| formula | symmetry | method | result |
|---|---|---|---|
| LaP5O14 | P21/c | r2SCAN meta-GGA | Bader partial charge averaged over La sites 2.42 e; Bader partial charge averaged over P sites 3.88 e; Bader partial charge averaged over O sites -1.56 e |
| Ca3Mn4O12Sr | Pm, #6 | HSE06 hybrid DFT | computed Eg 2.4 eV |
| Cu8Fe | I4/mmm, #139 | r2SCAN meta-GGA | atomic volume 12 Å3/atom |
| Cu3Mg2Y2 | C2/m, #12 | r2SCAN meta-GGA | unscreened free-carrier plasma energy ħω_p 3.04 eV; lowest of the three principal unscreened plasma energies 2.50 eV; energy of the lowest-lying plasmon 12.16 eV; localized surface plasmon resonance quality factor −ε1/ε2 at 633 nm 0.47; fraction of incident sunlight absorbed by an opaque specimen 37 %; daylight transmittance of a 10 nm film 32 % |
| F6NiRbSb | P3, #143 | r2SCAN+U | electron DOS effective mass 7.4 m_e; 300 K effective density of conduction-band states NC 5e+20 cm^-3; E(next same-spin CB) − E(lowest CB) 0.10 eV; E_CBM(opposite spin) − E_CBM 0.63 eV; hole effective mass mh* 6.1 m_e; density-of-states mass md* for holes 8.2 m_e |
| KFeMo2O8 | C2/c | r2SCAN+U | hole effective mass along the a axis 3.9 m_e; mh* along b 9.1 m_e |
| Au4Bi3Pd2 | C2/m, #12 | r2SCAN meta-GGA | Bader partial charge averaged over Pd sites -0.21 e; Bader partial charge averaged over Au sites -0.39 e; Bader partial charge averaged over Bi sites 0.66 e |
| Cl4HgV2 | C2/m, #12 | r2SCAN+U+rVV10 shifted to the HSE06 gap | threshold energy for direct absorption of 1 per micrometer 3.29 eV; computed E_onset − Eg 0.01 eV; threshold energy for direct absorption of 10 per micrometer 3.81 eV; linear absorption coefficient (direct transitions, 589 nm) 0.00 per μm; photovoltaic efficiency limit of a 0.5 μm film from direct optical transitions 2.2 % |
| La3MgZn2 | P4/mmm, #123 | r2SCAN meta-GGA | electric field gradient (EFG) Vzz at magnesium nuclei 0.24 ×10²¹ V/m²; EFG asymmetry parameter η at the Mg site 0.00; modulus of the magnesium nuclear quadrupole coupling e²Qq/h 1.14 MHz; highest ν_NQR(Mg) 0.341 MHz; electric field gradient (EFG) Vzz at zinc nuclei 0.03 ×10²¹ V/m² |
| NbSb2Si2Ti | P4mm, #99 | r2SCAN meta-GGA | PDOS(EF) of titanium 3d orbitals per eV per atom of Ti 0.72; PDOS(EF) of niobium 4d orbitals per eV per atom of Nb 0.58; PDOS(EF) of silicon 3p orbitals per eV per atom of Si 0.084; PDOS(EF) of antimony 5s orbitals per eV per atom of Sb 0.009; PDOS(EF) of antimony 5p orbitals per eV per atom of Sb 0.13 |
| Cr2Mg2O7 | P-1, #2 | r2SCAN+U | nearest-neighbour bond length d(Cr–O) 1.59 Å; nearest-neighbour bond length d(Mg–O) 1.95 Å |
| Ag2Br6CdSn | R3, #146 | r2SCAN+rVV10 | me* (∥ ab) 1.2 m_e; electron effective mass along c 0.79 m_e |
| HfO6RhSr2 | C2/m, #12 | r2SCAN meta-GGA | N(EF) with SOC 0.39 per eV per atom |
| Au2Cu5Zn5 | C2/m, #12 | r2SCAN meta-GGA | CIE L* 85; CIELAB red-green coordinate a* 10; CIE b* 11; C* (CIELAB color) 15 |
| CsNaO3Pu | P2_1/m, #11 | r2SCAN meta-GGA | electron effective mass me* along the b direction 6.1 m_e |
| SnZnZr6 | Pm-3, #200 | r2SCAN meta-GGA | ε1 at 633 nm -10; ε2 at 633 nm 24 |
| BaCrF8Sr2 | P-1, #2 | HSE06 hybrid DFT | computed min. direct gap 4.92 eV |
| Cs2TaSeBr5 | I4mm | r2SCAN+rVV10 | electron DOS effective mass 2.4 m_e; 300 K effective density of conduction-band states NC 9.1e+19 cm^-3; splitting between the lowest and second-lowest conduction bands 0.59 eV; hole effective mass mh* 1.6 m_e; density-of-states mass md* for holes 3.8 m_e; valence-band effective DOS at 300 K 1.9e+20 cm^-3 |
| CuPd3Zn12 | P4/mmm, #123 | r2SCAN meta-GGA | formation energy from the elements -0.3 eV/atom |
| Sc2MgHf2 | P-3m1 | r2SCAN meta-GGA | PDOS(EF) of scandium 3d orbitals per eV per atom of Sc 0.71; PDOS(EF) of hafnium 5d orbitals per eV per atom of Hf 0.66 |
| Mn3O10Sr4 | Cmce, #64 | r2SCAN+U shifted to the HSE06 gap | threshold energy for direct absorption of 1 per micrometer 3.79 eV; computed E_onset − Eg 0.01 eV; threshold energy for direct absorption of 10 per micrometer 3.86 eV; linear absorption coefficient (direct transitions, 589 nm) 0.00 per μm; photovoltaic efficiency limit of a 0.5 μm film from direct optical transitions 0.3 % |
| Mg8Pd2Zn | C2/m, #12 | r2SCAN meta-GGA | ρ × λ (worst axis) 18.7 ×10⁻¹⁶ Ω m² |
| orthorhombic potassium thioantimonate | - | r2SCAN+rVV10 | occupied S 3p band centre relative to the VBM -1.21 eV |
| Ac2LiPt4Si3 | P-4m2, #115 | r2SCAN meta-GGA | atomic volume 19 Å3/atom |
| BaCr2CuO8 | P-1, #2 | r2SCAN meta-GGA | effective mass of holes at 11° to the ac-plane normal 1.8 m_e; mh* (9° from a) 9.3 m_e |
| F9K3SnZn2 | P-3m1, #164 | r2SCAN meta-GGA | K 3p orbital occupancy per atom 6.0; occupied K 3p band centre relative to the VBM -12.88 eV; Zn 3d orbital occupancy per atom 10; occupied Zn 3d band centre relative to the VBM -4.92 eV; Sn 5s orbital occupancy per atom 1.8; occupied Sn 5s band centre relative to the VBM -3.54 eV |
| Cu2MgSnSe4 | I-4 | r2SCAN meta-GGA | average Bader volume per Cu atom 15.6 Å^3; average Bader volume per Mg atom 6.9 Å^3; average Bader volume per Sn atom 22.0 Å^3; average Bader volume per Se atom 33.0 Å^3 |
| Au2Cl9CuRb3 | P-3m1, #164 | r2SCAN+rVV10 | formation energy from the elements -1.3 eV/atom |
| CaF9K3Zn2 | P-3m1, #164 | r2SCAN meta-GGA | r2SCAN gap without SOC 5.53 eV |
| Hf3NbC2N2 | R-3m | r2SCAN meta-GGA | imaginary part of the interband dielectric function at 3 eV 3.5; imaginary part of the interband dielectric function at 5 eV 9.5 |
| Fe2Pt3Ti | Pmmm, #47 | r2SCAN meta-GGA | μ0M 0.83 T; spin polarization at the Fermi level -29 % |
| CdCsLaO3 | P2_1/m, #11 | HSE06 hybrid DFT | computed Eg 3.6 eV |